rhombohedral Mn5Al8 (No. 160), Cu dopant on an Al site (next to 8 Al and 4 Mn), 1 of 16 replaced by r²SCAN (remark: doubtful: the cells may be in different spin or electronic states, so their differences needn't come from the stated change) → substitution energy -0.39 eV
Mg5Ni3O8 (R-3m), neutral Mg vacancy (site 2 of 3), 32-atom cell by vdW-DF-C09 (remark: doubtful: the moment doesn't fit the electron count, so bands are partly filled on this k-mesh) → net spin moment of the cell 11.88 μB, largest spin moment on one atom 1.461 μB
trigonal Au7In6Sb2 (No. 164), (0001) facet, 18.7-Å-thick slab by r²SCAN → surface energy 0.38 J/m2
tetragonal Ca2La4As3N2 (No. 139), neutral antisite La on the Ca sublattice, pure-element reservoirs, 33-atom supercell by SevenNet-0 (machine-learned potential) → formation energy -0.48 eV
6H-BaRuO3 (P63/mmc), La substituting for Ba (site 1 of 2), 1 in 6 by GGA-PBEsol → substitution energy -1.33 eV
Pt2Te (P63/mmc), (0001) surface, 4.3 Å film by r²SCAN+SOC → density of states within about 0.2 eV of the Fermi level 0.762 states/eV per atom
Hf3S2SeTe3 (R3), sheet, 2 layers by mBEEF → ionization potential 5.05 eV
hexagonal Mo5Ge3C (No. 193), W dopant on a Mo site (8-fold site), 1 of 20 replaced by r²SCAN → density of states within about 0.4 eV of the Fermi level 0.689 states/eV per atom